Q: What does transition-state theory on ωB97M-V//r²SCAN+rVV10 give for the etch step (*Si)SiF3 + HCl(g) → *SiH + SiClF3(g) (HCl breaking the last Si-Si back bond; once the site has reacted with 2 HF) on Si(100)-(2×1) surface with every surface dimer terminated by one H per atom (surface area of 1.18 nm² per cell) (remark: r2SCAN+rVV10 missed its lab check on barriers; a lower path may exist; other bonds change too)?
A: The log10 of the rate of crossing the barrier in s⁻¹ (from the gas at 1 Torr, per free site, 25 °C) is -28.6, the log10 of the rate of crossing the barrier in s⁻¹ (from the gas at 1 Torr, per free site, 250 °C) is -15.2, the log10 of the rate of crossing the barrier in s⁻¹ (from the gas at 1 Torr, per free site, 600 °C) is -8.0, the log10 of the rate constant of crossing the barrier in s⁻¹ (from the adsorbed state, 25 °C) is -22.3 and the log10 of the rate constant of crossing the barrier in s⁻¹ (from the adsorbed state, 250 °C) is -7.9.

Q: What does transition-state theory on rev-vdW-DF2//r²SCAN+rVV10 give for the etch step (*N)3SiF + HF(g) → (*N)2SiF2 + *NH (HF breaking the Si-N back bond) on a-Si3N4 (4.3 F nm⁻², 4.3 NH nm⁻²) (Si site with initial bond lengths Si-F 1.58 Å and Si-N 1.73, 1.77, 1.80 Å, breaking the 1.80 Å bond, 1.16 nm² cell) (remark: r2SCAN+rVV10 missed its lab check on barriers; its edge-sharing tetrahedra may be unusually reactive; one patch of a glass that a learned potential made; one site of one small amorphous model; the surface is metastable, as it has a lower form)?
A: The log10 of the rate of crossing the barrier in s⁻¹ (from the gas at 1 Torr, per free site, 25 °C) is -5.7, the log10 of the rate of crossing the barrier in s⁻¹ (from the gas at 1 Torr, per free site, 250 °C) is -2.3, the log10 of the rate of crossing the barrier in s⁻¹ (from the gas at 1 Torr, per free site, 600 °C) is -0.4, the log10 of the rate constant of crossing the barrier in s⁻¹ (from the adsorbed state, 25 °C) is -3.5, the log10 of the rate constant of crossing the barrier in s⁻¹ (from the adsorbed state, 250 °C) is 3.1 and the log10 of the rate constant of crossing the barrier in s⁻¹ (from the adsorbed state, 600 °C) is 6.5.

Q: What does transition-state theory on rev-vdW-DF2//r²SCAN+rVV10 give for the reaction Si2H6(g) → SiH3* + SiH3* (dissociative adsorption; SiH3 goes to the C atom and SiH3 to the Si atom) at an atom of a step's edge and a top atom bonded to it (bare Si and bare C) on otherwise H-covered 4H-SiC(000-1) with bilayer steps (2.62 nm² cell) (remark: r2SCAN+rVV10 missed its lab check on barriers)?
A: The log10 of the rate of crossing the barrier in s⁻¹ (from the gas at 1 Torr, per free site, 1100 °C) is 2.8, the log10 of the rate of crossing the barrier in s⁻¹ (from the gas at 1 Torr, per free site, 1350 °C) is 2.6 and the log10 of the rate of crossing the barrier in s⁻¹ (from the gas at 1 Torr, per free site, 1600 °C) is 2.5.

Q: What does transition-state theory on RPBE//r²SCAN+rVV10 give for the reaction N-H* + Si2Cl6 → N-Si(SiCl3)Cl2* + HCl (first ligand exchange; SiCl3 = trichlorosilyl) on SiO2(101) (α-cristobalite, 4.9 NH2/nm²) (A = 1.63 nm² per surface cell) (remark: r2SCAN+rVV10 missed its lab check on barriers; a higher saddle may lie on the way; the products lie above the transition state; the surface is metastable, as it has a lower form)?
A: The log10 of the rate of crossing the barrier in s⁻¹ (from the gas at 1 Torr, per free site, 100 °C) is -17.5, the log10 of the rate of crossing the barrier in s⁻¹ (from the gas at 1 Torr, per free site, 200 °C) is -14.1, the log10 of the rate of crossing the barrier in s⁻¹ (from the gas at 1 Torr, per free site, 300 °C) is -11.9 and the log10 of the rate of crossing the barrier in s⁻¹ (from the gas at 1 Torr, per free site, 400 °C) is -10.3.

Task: estimate the transition-state theory on RPBE//r²SCAN+rVV10 result for the reaction GaCl3(g) + H* → GaCl2* + HCl(g) (exchange with a surface group; the two bonds swap partners) at a surface Ge atom next to Ge on Si(001)-2x1:H (A = 2.36 nm² per surface cell) (remark: not checked against measurements).
Answer: log10 of the rate of crossing the barrier in s⁻¹ (from the gas at 1 Torr, per free site, 400 °C) -7.1, log10 of the rate of crossing the barrier in s⁻¹ (from the gas at 1 Torr, per free site, 600 °C) -4.8, log10 of the rate of crossing the barrier in s⁻¹ (from the gas at 1 Torr, per free site, 800 °C) -3.4 and log10 of the rate of crossing the barrier in s⁻¹ (from the gas at 1 Torr, per free site, 1000 °C) -2.4

Task: estimate the transition-state theory on ωB97M-V//r²SCAN+rVV10 result for the etch step *TiF + HF(g) → *TiF-F + H (on 1 O) (HF splitting its H-F bond; once the site has reacted with 1 HF) on adsorbate-free, TiO2-terminated (001) slab of tetragonal SrTiO3 (surface area of 1.21 nm² per cell) (remark: not checked against measurements; a barrierless path may exist; a higher saddle may lie on the way; a lower path may exist; a surface atom is also pulled from its site).
Answer: log10 of the rate of crossing the barrier in s⁻¹ (from the gas at 1 Torr, per free site, 250 °C) -0.2, log10 of the rate of crossing the barrier in s⁻¹ (from the gas at 1 Torr, per free site, 600 °C) 0.7, log10 of the rate constant of crossing the barrier in s⁻¹ (from the adsorbed state, 25 °C) -7.1, log10 of the rate constant of crossing the barrier in s⁻¹ (from the adsorbed state, 250 °C) 1.4 and log10 of the rate constant of crossing the barrier in s⁻¹ (from the adsorbed state, 600 °C) 5.9

Task: estimate the transition-state theory on RPBE//r²SCAN+rVV10 result for the etch step *Hf + *OH + HBr(g) → *Hf-Br + H2O(g) (HBr turning OH into H2O; once the site has reacted with 1 HBr) on adsorbate-free amorphous HfO2 (surface area of 1.19 nm² per cell) (remark: not checked against measurements; one patch of a glass that a learned potential made; the barrier may be largely the molecule's release from another site; the products lie above the transition state).
Answer: log10 of the rate of crossing the barrier in s⁻¹ (from the gas at 1 Torr, per free site, 25 °C) -20.8, log10 of the rate of crossing the barrier in s⁻¹ (from the gas at 1 Torr, per free site, 250 °C) -10.8 and log10 of the rate of crossing the barrier in s⁻¹ (from the gas at 1 Torr, per free site, 600 °C) -5.3

Task: estimate the transition-state theory on ωB97M-V//r²SCAN+rVV10 result for the reaction O-SiH3* + H2O → O-SiH2(OH)* + H2 (co-reactant's ligand exchange; following O-H* + SiH3(NiPr2) → O-SiH3* + HNiPr2; the grafted Si is bonded to one O of the surface) on amorphous InGaZnO4 surface bearing 6.9 OH groups per nm² (A = 1.16 nm² per surface cell) (remark: r2SCAN+rVV10 missed its lab check on barriers; a higher saddle may lie on the way; one patch of a glass that a learned potential made; the barrier may be largely the molecule's release from another site).
Answer: log10 of the rate of crossing the barrier in s⁻¹ (from the gas at 1 Torr, per free site, 200 °C) -6.2, log10 of the rate of crossing the barrier in s⁻¹ (from the gas at 1 Torr, per free site, 300 °C) -5.1, log10 of the rate of crossing the barrier in s⁻¹ (from the gas at 1 Torr, per free site, 400 °C) -4.4, log10 of the rate constant of crossing the barrier in s⁻¹ (from the adsorbed state, 100 °C) -7.9, log10 of the rate constant of crossing the barrier in s⁻¹ (from the adsorbed state, 200 °C) -3.6 and log10 of the rate constant of crossing the barrier in s⁻¹ (from the adsorbed state, 300 °C) -0.7

Task: estimate the transition-state theory on r²SCAN+rVV10 result for the etch step CHF3(g) → CHF2 (on 1 Ir) + F (on 1 Ir) (CHF3 breaking its C-F bond) on bare Ir(111) (1.02 nm² cell) (remark: not checked against measurements; a structure isn't fully relaxed).
Answer: log10 of the rate of crossing the barrier in s⁻¹ (from the gas at 1 Torr, per free site, 25 °C) -24.7, log10 of the rate of crossing the barrier in s⁻¹ (from the gas at 1 Torr, per free site, 250 °C) -12.9, log10 of the rate of crossing the barrier in s⁻¹ (from the gas at 1 Torr, per free site, 600 °C) -6.3, log10 of the rate constant of crossing the barrier in s⁻¹ (from the adsorbed state, 25 °C) -18.7, log10 of the rate constant of crossing the barrier in s⁻¹ (from the adsorbed state, 250 °C) -5.3 and log10 of the rate constant of crossing the barrier in s⁻¹ (from the adsorbed state, 600 °C) 1.8

Q: What does transition-state theory on r²SCAN+rVV10 give for the reaction Si2H6(g) → Si2H5* + H* (dissociative adsorption) at the two atoms of one dimer (bare Ge and bare Ge) on otherwise chlorine-terminated Ge(001) 2x1 surface (A = 2.56 nm² per surface cell) (remark: this method missed its lab check on barriers)?
A: The log10 of the rate of crossing the barrier in s⁻¹ (from the gas at 1 Torr, per free site, 300 °C) is 2.7, the log10 of the rate of crossing the barrier in s⁻¹ (from the gas at 1 Torr, per free site, 400 °C) is 2.5, the log10 of the rate of crossing the barrier in s⁻¹ (from the gas at 1 Torr, per free site, 500 °C) is 2.4, the log10 of the rate constant of crossing the barrier in s⁻¹ (from the adsorbed state, 300 °C) is 6.3, the log10 of the rate constant of crossing the barrier in s⁻¹ (from the adsorbed state, 400 °C) is 7.3 and the log10 of the rate constant of crossing the barrier in s⁻¹ (from the adsorbed state, 500 °C) is 8.0.